Computed values

Ca1 In2 O6 Ti1 [R3], temperature: 600 K; r2SCAN meta-GGA; intragranular κ_lat along the a axis (grain size 100 nm) 2.8 W/m·K; b-axis lattice thermal conductivity of a single 100 nm grain 2.8 W/m·K; lattice thermal conductivity along the c axis within a single 100 nm grain 2.6 W/m·K
Ag3 Cs1 Gd2 Se5 [Cmcm], temperature: 300 K; r2SCAN+rVV10; intragranular κ_lat along the a axis (grain size 100 nm) 1.0 W/m·K; b-axis lattice thermal conductivity of a single 100 nm grain 0.53 W/m·K; lattice thermal conductivity along the c axis within a single 100 nm grain 0.68 W/m·K
Co1 Cu1 O4 Pd1 [Imma], temperature: 600 K; r2SCAN+U; intragranular κ_lat along the a axis (grain size 100 nm) 5.6 W/m·K; b-axis lattice thermal conductivity of a single 100 nm grain 6.0 W/m·K; lattice thermal conductivity along the c axis within a single 100 nm grain 5.3 W/m·K
Al1 Ba2 Sb1 Se5 [Cmc2₁], temperature: 300 K; r2SCAN+rVV10; intragranular κ_lat along the a axis (grain size 100 nm) 1.4 W/m·K; b-axis lattice thermal conductivity of a single 100 nm grain 0.37 W/m·K; lattice thermal conductivity along the c axis within a single 100 nm grain 0.46 W/m·K
Ba2MgSnS5 [Cmc21], at 300 K; r2SCAN+rVV10; intragranular κ_lat along the a axis (grain size 100 nm) 1.5 W/m·K; b-axis lattice thermal conductivity of a single 100 nm grain 0.47 W/m·K; lattice thermal conductivity along the c axis within a single 100 nm grain 0.60 W/m·K
F11 La1 Zr2 [Ibam], temperature: 300 K; r2SCAN meta-GGA; intragranular κ_lat along the a axis (grain size 100 nm) 1.2 W/m·K; b-axis lattice thermal conductivity of a single 100 nm grain 1.1 W/m·K; lattice thermal conductivity along the c axis within a single 100 nm grain 0.65 W/m·K
lithium ytterbium polyphosphate (LiYbP₄O₁₂) [C2/c], temperature: 600 K; r2SCAN meta-GGA; intragranular κ_lat along the a axis (grain size 100 nm) 1.3 W/m·K; b-axis lattice thermal conductivity of a single 100 nm grain 1.4 W/m·K; lattice thermal conductivity along the c axis within a single 100 nm grain 1.1 W/m·K
Ac1 Cl1 H1 I1 [R3m], temperature: 600 K; r2SCAN+rVV10; intragranular κ_lat along the a axis (grain size 100 nm) 2.0 W/m·K; b-axis lattice thermal conductivity of a single 100 nm grain 2.0 W/m·K; lattice thermal conductivity along the c axis within a single 100 nm grain 0.28 W/m·K
Co3 Mg2 O8 [P6₃mc], temperature: 600 K; r2SCAN+U; intragranular κ_lat along the a axis (grain size 100 nm) 8.9 W/m·K; b-axis lattice thermal conductivity of a single 100 nm grain 8.9 W/m·K; lattice thermal conductivity along the c axis within a single 100 nm grain 3.6 W/m·K
Mg1 Na1 O6 W1 Y1 [P2₁], temperature: 600 K; r2SCAN meta-GGA; intragranular κ_lat along the a axis (grain size 100 nm) 2.2 W/m·K; b-axis lattice thermal conductivity of a single 100 nm grain 2.3 W/m·K; lattice thermal conductivity along the c axis within a single 100 nm grain 1.9 W/m·K
Nd3TaO7 [C2221], at 600 K; r2SCAN meta-GGA; intragranular κ_lat along the a axis (grain size 100 nm) 1.3 W/m·K; b-axis lattice thermal conductivity of a single 100 nm grain 1.4 W/m·K; lattice thermal conductivity along the c axis within a single 100 nm grain 2.1 W/m·K
B4 Ba1 S7 [Pmn2₁], temperature: 600 K; r2SCAN meta-GGA; intragranular κ_lat along the a axis (grain size 100 nm) 1.6 W/m·K; b-axis lattice thermal conductivity of a single 100 nm grain 2.5 W/m·K; lattice thermal conductivity along the c axis within a single 100 nm grain 2.5 W/m·K
ZnSnF6 [R-3], at 300 K; r2SCAN meta-GGA; intragranular κ_lat along the a axis (grain size 100 nm) 3.7 W/m·K; b-axis lattice thermal conductivity of a single 100 nm grain 3.7 W/m·K; lattice thermal conductivity along the c axis within a single 100 nm grain 5.1 W/m·K
inverse spinel CuFe2O4 [Imma], at 300 K; r2SCAN+U; intragranular κ_lat along the a axis (grain size 100 nm) 9.1 W/m·K; b-axis lattice thermal conductivity of a single 100 nm grain 11 W/m·K; lattice thermal conductivity along the c axis within a single 100 nm grain 5.4 W/m·K
Cd2 Hg1 S1 Se2 [Cmc2₁], temperature: 300 K; r2SCAN+rVV10; intragranular κ_lat along the a axis (grain size 100 nm) 0.71 W/m·K; b-axis lattice thermal conductivity of a single 100 nm grain 0.61 W/m·K; lattice thermal conductivity along the c axis within a single 100 nm grain 0.80 W/m·K
Bi1 F7 Si1 [P2₁], temperature: 300 K; r2SCAN meta-GGA; intragranular κ_lat along the a axis (grain size 100 nm) 1.0 W/m·K; b-axis lattice thermal conductivity of a single 100 nm grain 1.2 W/m·K; lattice thermal conductivity along the c axis within a single 100 nm grain 0.91 W/m·K
Ba2Ge [Pnma], at 300 K; r2SCAN meta-GGA; intragranular κ_lat along the a axis (grain size 100 nm) 0.65 W/m·K; b-axis lattice thermal conductivity of a single 100 nm grain 0.68 W/m·K; lattice thermal conductivity along the c axis within a single 100 nm grain 0.66 W/m·K
CaAl2S4 [Cccm], at 600 K; r2SCAN meta-GGA; intragranular κ_lat along the a axis (grain size 100 nm) 2.8 W/m·K; b-axis lattice thermal conductivity of a single 100 nm grain 1.0 W/m·K; lattice thermal conductivity along the c axis within a single 100 nm grain 0.88 W/m·K
WMo3Te2Se6 [P-6m2], at 600 K; r2SCAN+rVV10; intragranular κ_lat along the a axis (grain size 100 nm) 12 W/m·K; b-axis lattice thermal conductivity of a single 100 nm grain 12 W/m·K; lattice thermal conductivity along the c axis within a single 100 nm grain 0.27 W/m·K
Ba3 O7 Sr4 [Immm], temperature: 300 K; r2SCAN meta-GGA; intragranular κ_lat along the a axis (grain size 100 nm) 2.1 W/m·K; b-axis lattice thermal conductivity of a single 100 nm grain 1.7 W/m·K; lattice thermal conductivity along the c axis within a single 100 nm grain 1.5 W/m·K
Ce1 F1 N1 [P4/nmm], temperature: 600 K; r2SCAN meta-GGA; intragranular κ_lat along the a axis (grain size 100 nm) 4.5 W/m·K; b-axis lattice thermal conductivity of a single 100 nm grain 4.5 W/m·K; lattice thermal conductivity along the c axis within a single 100 nm grain 2.1 W/m·K
MgMnTeO6 [P-31c], at 300 K; r2SCAN+U; intragranular κ_lat along the a axis (grain size 100 nm) 10 W/m·K; b-axis lattice thermal conductivity of a single 100 nm grain 10 W/m·K; lattice thermal conductivity along the c axis within a single 100 nm grain 4.2 W/m·K
Al3 As1 Se3 [Cm], temperature: 600 K; r2SCAN+rVV10; intragranular κ_lat along the a axis (grain size 100 nm) 2.6 W/m·K; b-axis lattice thermal conductivity of a single 100 nm grain 5.5 W/m·K; lattice thermal conductivity along the c axis within a single 100 nm grain 2.5 W/m·K
Ca2Zn2P3 [C2/m], at 600 K; r2SCAN meta-GGA; intragranular κ_lat along the a axis (grain size 100 nm) 1.0 W/m·K; b-axis lattice thermal conductivity of a single 100 nm grain 1.9 W/m·K; lattice thermal conductivity along the c axis within a single 100 nm grain 1.2 W/m·K
copper iron diselenide (CuFeSe₂) [P-42m], temperature: 300 K; r2SCAN meta-GGA; intragranular κ_lat along the a axis (grain size 100 nm) 1.9 W/m·K; b-axis lattice thermal conductivity of a single 100 nm grain 1.9 W/m·K; lattice thermal conductivity along the c axis within a single 100 nm grain 1.3 W/m·K
BaWTeO5F2 [P21/c], at 300 K; r2SCAN meta-GGA; intragranular κ_lat along the a axis (grain size 100 nm) 0.65 W/m·K; b-axis lattice thermal conductivity of a single 100 nm grain 0.94 W/m·K; lattice thermal conductivity along the c axis within a single 100 nm grain 1.4 W/m·K
Sr2MgBiSb [Cmc21], at 300 K; r2SCAN+rVV10; intragranular κ_lat along the a axis (grain size 100 nm) 1.6 W/m·K; b-axis lattice thermal conductivity of a single 100 nm grain 0.90 W/m·K; lattice thermal conductivity along the c axis within a single 100 nm grain 1.2 W/m·K
PdTiTeO6 [P-31c], at 600 K; r2SCAN meta-GGA; intragranular κ_lat along the a axis (grain size 100 nm) 3.5 W/m·K; b-axis lattice thermal conductivity of a single 100 nm grain 3.5 W/m·K; lattice thermal conductivity along the c axis within a single 100 nm grain 2.8 W/m·K
Bi2 I1 O4 Tm1 [P4/mmm], temperature: 300 K; r2SCAN meta-GGA; intragranular κ_lat along the a axis (grain size 100 nm) 5.5 W/m·K; b-axis lattice thermal conductivity of a single 100 nm grain 5.5 W/m·K; lattice thermal conductivity along the c axis within a single 100 nm grain 0.80 W/m·K
Ag1 Cd1 Cu1 Si1 Te4 [I-4], temperature: 300 K; r2SCAN+rVV10; intragranular κ_lat along the a axis (grain size 100 nm) 1.2 W/m·K; b-axis lattice thermal conductivity of a single 100 nm grain 1.2 W/m·K; lattice thermal conductivity along the c axis within a single 100 nm grain 0.83 W/m·K
S2 Zr9 [I4₁/amd], temperature: 600 K; r2SCAN meta-GGA (remark: metallic, and in good metals electrons carry most of the heat; the lattice part leaves out scattering by electrons, so may be too high); intragranular κ_lat along the a axis (grain size 100 nm) 1.9 W/m·K; b-axis lattice thermal conductivity of a single 100 nm grain 1.9 W/m·K; lattice thermal conductivity along the c axis within a single 100 nm grain 1.5 W/m·K
ordered TiGe₀.₁₂₅Si₀.₈₇₅ [P-1], temperature: 600 K; r2SCAN meta-GGA (remark: metallic, and in good metals electrons carry most of the heat; the lattice part leaves out scattering by electrons, so may be too high); intragranular κ_lat along the a axis (grain size 100 nm) 5.4 W/m·K; b-axis lattice thermal conductivity of a single 100 nm grain 5.2 W/m·K; lattice thermal conductivity along the c axis within a single 100 nm grain 5.8 W/m·K